Simulation summary

Compound; Space group; System; Theory; Result
monoclinic Sc2AlN3; #12; -; PET-OMAD-S (machine-learned potential); lowest optical phonon at the zone centre (negative if imaginary) 173.1 cm⁻¹
zinc-blende SiGe; -; (001) plane strained biaxially by -0.75%; Tersoff (force field); lowest optical phonon at the zone centre (negative if imaginary) 447.3 cm⁻¹
Mg3ZnO4; Cmmm; -1.6% uniaxial strain along [010]; DFT (PBEsol); lowest optical phonon at the zone centre (negative if imaginary) 145.2 cm⁻¹
tetragonal TaNbCo6; #123; -; PET-OMat-S (machine-learned potential); lowest optical phonon at the zone centre (negative if imaginary) 130.2 cm⁻¹
rhombohedral Fe3PtNi4; #166; -; MACE-MPA-0 (machine-learned potential); lowest optical phonon at the zone centre (negative if imaginary) 96.11 cm⁻¹
hcp Ag; -; (0001) plane strained biaxially by -3.6%; GFN1-xTB (tight binding); lowest optical phonon at the zone centre (negative if imaginary) 48.90 cm⁻¹
ecandrewsite (ZnTiO3); -; -; DFT (PBEsol); "lowest optical phonon at the zone centre (negative if imaginary) 138.4 cm⁻¹; mean electronic relative permittivity 5.901; long-wavelength refractive index (mean over directions) 2.429; birefringence (extraordinary less ordinary index) -0.240"
HfSSe; -; sheet, on the lattice of MoSSe; DFT (PBEsol); lowest optical phonon at the zone centre (negative if imaginary) -51.49 cm⁻¹
hexagonal NbWS4; #187; (0001) plane strained biaxially by +1.5%; PBE+D3(BJ); lowest optical phonon at the zone centre (negative if imaginary) 26.36 cm⁻¹
α-Hf; -; -; MACE-MPA-0 (machine-learned potential); lowest optical phonon at the zone centre (negative if imaginary) 58.38 cm⁻¹
rhombohedral Pb2F3Cl; #160; -; DFT (PBEsol); "lowest optical phonon at the zone centre (negative if imaginary) 38.25 cm⁻¹; mean electronic relative permittivity 3.676; long-wavelength refractive index (mean over directions) 1.917; birefringence (extraordinary less ordinary index) 0.021"
rhombohedral Ga2TeSe; #160; -; PBE+D3(BJ); lowest optical phonon at the zone centre (negative if imaginary) 49.31 cm⁻¹